With r²SCAN+rVV10, we obtain for C10H11MnO3 (space group P21/m, #11) an electron band mass of 8.60 m_0.

With r²SCAN+U, we obtain for CsCuNiF5 (space group Imma, #74) an electron band mass of 2.70 m_0.

With r²SCAN+U, we obtain for Cd2Co3O8 (space group P-1) an electron band mass of 5.50 m_0.

Calculations on B3S3Br3 (space group P21/c, #14) with r²SCAN+rVV10 yield an electron band mass of 3.30 m_0.

With r2SCAN, we obtain for MoMn2P12 (space group C2/c, #15) an electron band mass of 0.80 m_0.

Calculations on NaLa(SeO3)2 (space group P21/c) with r2SCAN yield an electron band mass of 1.70 m_0.

With r2SCAN, we obtain for Zr4ON3F5 (space group P21/c, #14) an electron band mass of 1.10 m_0.

Calculations on CsHgBr2 (space group I-42m) with r²SCAN+rVV10 yield an electron band mass of 0.30 m_0.

With r2SCAN, we obtain for Ca14Zn4Al12O35 (space group F23, #196) an electron band mass of 0.42 m_0.

With r²SCAN+rVV10, we obtain for Ga3HfCl7 (space group Cm) an electron band mass of 2.40 m_0.

Calculations on SbTeBr (space group P3m1, #156) with r²SCAN+rVV10 yield an electron band mass of 0.21 m_0.

Calculations on InVO4 (space group Pnc2) with r2SCAN yield an electron band mass of 3.00 m_0.

Calculations on CsGd2CuTeS3 (space group Cmcm, #63) with r²SCAN+rVV10 yield an electron band mass of 0.57 m_0.

Calculations on Cs2Y2SeS3 (space group P3m1, #156) with r²SCAN+rVV10 yield an electron band mass of 0.51 m_0.

Calculations on SrBiPaO2 (space group I4mm, #107) with r2SCAN yield an electron band mass of 2.90 m_0.

Calculations on Lu2SiAt2 (space group R-3m, #166) with r²SCAN+rVV10 yield an electron band mass of 0.33 m_0.

With r²SCAN+U, we obtain for WO(PO4) (space group Fddd, #70) an electron band mass of 1.50 m_0.

With r2SCAN, we obtain for ZnBe3Se4 (space group P-43m) an electron band mass of 0.42 m_0.

With r²SCAN+rVV10, we obtain for C6H14ClNO5 (space group P21) an electron band mass of 2.30 m_0.

Calculations on YSc3S6 (space group P21/m) with r2SCAN yield an electron band mass of 0.89 m_0.

With r2SCAN, we obtain for KTP-type potassium germanyl phosphate an electron band mass of 0.49 m_0.

Calculations on CsReF8 (space group P4/nmm) with r2SCAN yield an electron band mass of 15.00 m_0.

With r²SCAN+rVV10, we obtain for KInCl3 (space group P-3, #147) an electron band mass of 1.10 m_0.

Calculations on RbAcSnS3 (space group P21/m) with r²SCAN+rVV10 yield an electron band mass of 0.55 m_0.

With r2SCAN, we obtain for CaWN3 (space group C2/m, #12) an electron band mass of 0.87 m_0.

With r²SCAN+U+rVV10, we obtain for FePtCl6 (space group C2/c, #15) an electron band mass of 5.40 m_0.

With r²SCAN+rVV10, we obtain for KBiSnS3 (space group P21/m) an electron band mass of 0.42 m_0.

Calculations on RbTiSn2Cl8 (space group P-1, #2) with r²SCAN+U+rVV10 yield an electron band mass of 21.00 m_0.

With r²SCAN+rVV10, we obtain for Tl3La2CeTe6 (space group C2/m, #12) an electron band mass of 15.00 m_0.

With r2SCAN, we obtain for Tl2EuP4O12 (space group I-4, #82) an electron band mass of 1.60 m_0.

With r2SCAN, we obtain for Ag2TiV2S6 (space group C2/m) an electron band mass of 3.00 m_0.

Calculations on RhTaO4 (space group P2/c, #13) with r2SCAN yield an electron band mass of 0.90 m_0.